Au2InSn (R3m) by DFT (PBEsol) → free-carrier plasma energy averaged over all directions 7.205 eV, Drude ħω_p (ab-plane component) 7.313 eV, c-axis Drude plasma frequency 6.982 eV, direction-averaged ρλ 10.69 10⁻¹⁶ Ω m², ρ0λ within the basal plane 10.43 10⁻¹⁶ Ω m², bulk resistivity × MFP, c direction 11.24 10⁻¹⁶ Ω m²
Sr2Ga3Al (P-6m2) by DFT (PBEsol) → free-carrier plasma energy averaged over all directions 3.721 eV, Drude ħω_p (ab-plane component) 4.142 eV, c-axis Drude plasma frequency 2.686 eV, direction-averaged ρλ 19.79 10⁻¹⁶ Ω m², ρ0λ within the basal plane 16.38 10⁻¹⁶ Ω m², bulk resistivity × MFP, c direction 33.91 10⁻¹⁶ Ω m²
Hf2Sn (P63/mmc) by r2SCAN meta-GGA → free-carrier plasma energy averaged over all directions 2.493 eV, Drude ħω_p (ab-plane component) 1.988 eV, c-axis Drude plasma frequency 3.277 eV, direction-averaged ρλ 38.50 10⁻¹⁶ Ω m², ρ0λ within the basal plane 54.36 10⁻¹⁶ Ω m², bulk resistivity × MFP, c direction 24.31 10⁻¹⁶ Ω m²
Hf2Ge (No. 140), +4.5% uniaxial strain along [100], other dimensions held by r2SCAN meta-GGA → free-carrier plasma energy averaged over all directions 3.587 eV, direction-averaged ρλ 20.74 10⁻¹⁶ Ω m², E(ε) − E(0) 29.75 meV/atom, applied uniaxial stress (σ > 0 for tension) 10.56 GPa
TiHfGe (No. 129) by r2SCAN meta-GGA → free-carrier plasma energy averaged over all directions 3.777 eV, Drude ħω_p (ab-plane component) 4.382 eV, c-axis Drude plasma frequency 2.094 eV, direction-averaged ρλ 14.20 10⁻¹⁶ Ω m², ρ0λ within the basal plane 10.78 10⁻¹⁶ Ω m², bulk resistivity × MFP, c direction 38.84 10⁻¹⁶ Ω m²
MgIn2 (P-62m) by r2SCAN meta-GGA → free-carrier plasma energy averaged over all directions 8.544 eV, Drude ħω_p (ab-plane component) 8.618 eV, c-axis Drude plasma frequency 8.394 eV, direction-averaged ρλ 8.887 10⁻¹⁶ Ω m², ρ0λ within the basal plane 8.852 10⁻¹⁶ Ω m², bulk resistivity × MFP, c direction 8.958 10⁻¹⁶ Ω m²
Mo2RhNi (I4/mmm) by r2SCAN meta-GGA → free-carrier plasma energy averaged over all directions 6.090 eV, Drude ħω_p (ab-plane component) 6.644 eV, c-axis Drude plasma frequency 4.796 eV, direction-averaged ρλ 7.488 10⁻¹⁶ Ω m², ρ0λ within the basal plane 6.696 10⁻¹⁶ Ω m², bulk resistivity × MFP, c direction 9.808 10⁻¹⁶ Ω m²
Cu5Ag (No. 187) by r2SCAN meta-GGA → free-carrier plasma energy averaged over all directions 8.632 eV, Drude ħω_p (ab-plane component) 8.720 eV, c-axis Drude plasma frequency 8.453 eV, direction-averaged ρλ 7.315 10⁻¹⁶ Ω m², ρ0λ within the basal plane 6.953 10⁻¹⁶ Ω m², bulk resistivity × MFP, c direction 8.165 10⁻¹⁶ Ω m²
SrGa3Si (I4mm), on the lattice of SrAl3Si by DFT (PBEsol) → free-carrier plasma energy averaged over all directions 5.223 eV, Drude ħω_p (ab-plane component) 6.042 eV, c-axis Drude plasma frequency 2.973 eV, direction-averaged ρλ 17.11 10⁻¹⁶ Ω m², ρ0λ within the basal plane 13.66 10⁻¹⁶ Ω m², bulk resistivity × MFP, c direction 34.62 10⁻¹⁶ Ω m²
Sc3Ir2Zn (No. 123) by DFT (PBEsol) → free-carrier plasma energy averaged over all directions 3.803 eV, Drude ħω_p (ab-plane component) 3.686 eV, c-axis Drude plasma frequency 4.027 eV, direction-averaged ρλ 19.16 10⁻¹⁶ Ω m², ρ0λ within the basal plane 20.28 10⁻¹⁶ Ω m², bulk resistivity × MFP, c direction 17.26 10⁻¹⁶ Ω m²
ScZrRuRh (No. 99) by r2SCAN meta-GGA → free-carrier plasma energy averaged over all directions 3.581 eV, Drude ħω_p (ab-plane component) 3.845 eV, direction-averaged ρλ 21.13 10⁻¹⁶ Ω m², ρ0λ within the basal plane 17.66 10⁻¹⁶ Ω m², bulk resistivity × MFP, c direction 34.81 10⁻¹⁶ Ω m²
ZnCd2 (No. 225), on the lattice of ZnSn2 by r2SCAN meta-GGA → free-carrier plasma energy averaged over all directions 7.882 eV, direction-averaged ρλ 10.14 10⁻¹⁶ Ω m²
MgHf3N (No. 221) by DFT (PBEsol) → free-carrier plasma energy averaged over all directions 4.097 eV, direction-averaged ρλ 13.60 10⁻¹⁶ Ω m², ν (Hill average) 0.282, longitudinal wave speed cL in a polycrystal 4.726 km s⁻¹, isotropic aggregate VS 2.603 km s⁻¹, Debye temperature (elastic) 333.8 K
BaMgZn (P4/nmm), on the lattice of BaMgAu by DFT (PBEsol) → free-carrier plasma energy averaged over all directions 3.829 eV, Drude ħω_p (ab-plane component) 4.454 eV, c-axis Drude plasma frequency 2.072 eV, direction-averaged ρλ 17.39 10⁻¹⁶ Ω m², ρ0λ within the basal plane 13.00 10⁻¹⁶ Ω m², bulk resistivity × MFP, c direction 53.53 10⁻¹⁶ Ω m²
Nb3In (P4/mmm) by r2SCAN meta-GGA → free-carrier plasma energy averaged over all directions 3.831 eV, Drude ħω_p (ab-plane component) 4.197 eV, c-axis Drude plasma frequency 2.965 eV, direction-averaged ρλ 15.76 10⁻¹⁶ Ω m², ρ0λ within the basal plane 13.62 10⁻¹⁶ Ω m², bulk resistivity × MFP, c direction 22.97 10⁻¹⁶ Ω m²
SrCa3Ga2 (P4mm) by r2SCAN meta-GGA → free-carrier plasma energy averaged over all directions 3.992 eV, Drude ħω_p (ab-plane component) 4.261 eV, c-axis Drude plasma frequency 3.391 eV, direction-averaged ρλ 18.98 10⁻¹⁶ Ω m², ρ0λ within the basal plane 17.41 10⁻¹⁶ Ω m², bulk resistivity × MFP, c direction 23.16 10⁻¹⁶ Ω m²
Al2NP (P-4m2), -1.6% uniaxial strain along [100] by DFT (PBEsol) → free-carrier plasma energy averaged over all directions 1.962 eV, direction-averaged ρλ 61.40 10⁻¹⁶ Ω m², E(ε) − E(0) 1.424 meV/atom, applied uniaxial stress (σ > 0 for tension) -1.926 GPa
LaIrZn (No. 187) by DFT (PBEsol) → free-carrier plasma energy averaged over all directions 3.332 eV, Drude ħω_p (ab-plane component) 3.595 eV, c-axis Drude plasma frequency 2.729 eV, direction-averaged ρλ 21.85 10⁻¹⁶ Ω m², ρ0λ within the basal plane 19.04 10⁻¹⁶ Ω m², bulk resistivity × MFP, c direction 30.98 10⁻¹⁶ Ω m²
RhCu2Al3 (No. 123) by DFT (PBEsol) → free-carrier plasma energy averaged over all directions 5.772 eV, Drude ħω_p (ab-plane component) 6.200 eV, c-axis Drude plasma frequency 4.804 eV, direction-averaged ρλ 11.51 10⁻¹⁶ Ω m², ρ0λ within the basal plane 10.75 10⁻¹⁶ Ω m², bulk resistivity × MFP, c direction 13.39 10⁻¹⁶ Ω m²
WMo2 (No. 129) by r2SCAN meta-GGA → free-carrier plasma energy averaged over all directions 7.742 eV, Drude ħω_p (ab-plane component) 7.775 eV, c-axis Drude plasma frequency 7.674 eV, direction-averaged ρλ 7.507 10⁻¹⁶ Ω m², ρ0λ within the basal plane 7.564 10⁻¹⁶ Ω m², bulk resistivity × MFP, c direction 7.395 10⁻¹⁶ Ω m²
SrAl5 (F-43m), on the lattice of SrMg5 by DFT (PBEsol) → free-carrier plasma energy averaged over all directions 6.421 eV, direction-averaged ρλ 9.476 10⁻¹⁶ Ω m²
PtIn2 (No. 140) by DFT (PBEsol) → free-carrier plasma energy averaged over all directions 6.553 eV, Drude ħω_p (ab-plane component) 6.938 eV, c-axis Drude plasma frequency 5.705 eV, direction-averaged ρλ 11.18 10⁻¹⁶ Ω m², ρ0λ within the basal plane 10.24 10⁻¹⁶ Ω m², bulk resistivity × MFP, c direction 13.66 10⁻¹⁶ Ω m²
Zr2VAlN2 (Imm2) by DFT (PBEsol) → free-carrier plasma energy averaged over all directions 3.190 eV, direction-averaged ρλ 13.97 10⁻¹⁶ Ω m²
ZrTaSi (No. 129) by r2SCAN meta-GGA → free-carrier plasma energy averaged over all directions 4.209 eV, Drude ħω_p (ab-plane component) 4.786 eV, c-axis Drude plasma frequency 2.710 eV, direction-averaged ρλ 17.04 10⁻¹⁶ Ω m², ρ0λ within the basal plane 13.80 10⁻¹⁶ Ω m², bulk resistivity × MFP, c direction 32.13 10⁻¹⁶ Ω m²